Simulation summary

| compound | space group | system | functional | volume [Å³/atom] |
|---|---|---|---|---|
| Ba2PbSn3O9 | P4/mmm | under uniaxial strain of +1% in the [100] direction | GGA-PBE | 14.5 |